Computed values

According to r²SCAN with spin–orbit coupling, FeNb₄Si₃ (space group No. 140) has a magnetic anisotropy constant K of -0.32 MJ/m³ and an E_MCA of -0.24 meV per magnetic atom.

At the DD-RSH-CAM level, a vacancy on the oxygen sublattice in shcherbinaite (O₅V₂) (site multiplicity 4, Wyckoff letter e, coordinates 0.25 0.1 0.49) (remark: further charges may be stable) shows a no-phonon line energy for hole trapping by the defect in charge state +1 of 1.92 eV, a Franck–Condon relaxation energy on hole trapping by the +1 charge state of 0.99 eV, a lower bound on the HR factor for hole capture at charge +1 of 10.5, a crossing-point barrier for nonradiative multiphonon hole capture by the center in charge state +1 of 0.22 eV and a vertical emission energy for radiative hole capture by the +1 state of 0.93 eV.

According to r²SCAN, the 193Ir Mössbauer spectrum of InIr₄Ti₃ (space group No. 123) has a Mössbauer quadrupole splitting of iridium of 1.52 mm/s, an electric field gradient Vzz at Ir of 8.67 ×10²¹ V/m² and an Ir-site field-gradient asymmetry parameter of 0.93.

At the r²SCAN level, AlF₆Ir (space group No. 148) shows a polaron effective mass m*p (electron) of 18 m_0.

According to r²SCAN+U, BaNiO₈S₂ (space group No. 12) (evaluated at temperature T = 300 K) has a phonon thermal conductivity along the a axis of 1.6 W m⁻¹ K⁻¹, a LTC along the b-axis of 2.4 W m⁻¹ K⁻¹ and a κ_lat (c axis) of 1.6 W m⁻¹ K⁻¹.

At the r²SCAN with spin–orbit coupling level, CrF₆Zr (space group No. 139) shows a m_orb(Cr) for M ∥ [110] of -0.011 μ_B.

According to r²SCAN+rVV10 shifted to the HSE06 gap, C₁₇H₁₃ClN₄O (space group No. 2) has an Abbe number Vd of 5.5.

At the r²SCAN level, ordered Hf₀.₅Zr₀.₅FeIrAl (space group No. 115) shows an electric field gradient Vzz at Ir of -0.85 ×10²¹ V/m² and an Ir-site field-gradient asymmetry parameter of 0.81.